Simulation summary

PBEsol ΔSCF on r²SCAN+rVV10 geometries gives a C atom (in C8H20MoN3; bonded to N and 3 C; one of 2 alike) of the adsorbed product of the step O-Mo(NtBu)2(NMe2)* + NH3 → O-Mo(NtBu)2(NH2)* + HNMe2 (earlier: Mo(NtBu)2(NMe2)2 binds at O-H and loses NMe2 as HNMe2) on α-cristobalite SiO2(101) with 4.9 single silanols per nm² (coverage 0.61 per nm²) (remark: not checked against measurements; the product may have lower forms) a core-level C 1s binding-energy shift (relative to C bonded to N and 3 C in gaseous Mo(NtBu)2(NMe2)2) of 0.44 eV.
r²SCAN ΔSCF on r²SCAN+rVV10 geometries predicts that a C atom (in CF; bonded to F, and to 3 Ru of the surface) of reacted CF2 (split into CF (on Ru) and F (on Ru)) on Ru(0001)-p(2×2)-O (θ = 1/4, hcp sites) (adsorbate coverage of 0.99 per nm²) (remark: not checked against measurements; other products may be lower) has a XPS chemical shift of C 1s vs. C bonded to 2 F in CF2(g) (adsorbate-free surface work function added) of -8.02 eV, a C 1s BE shift due to initial-state effects, relative to C with bonds to 2 F in CF2 vapor, with the adsorbate-free surface's WF added of -1.81 eV and a screening contribution to the C 1s binding energy shift with respect to C bound to 2 F in gaseous CF2, with the work function of the adsorbate-free surface added of -6.21 eV.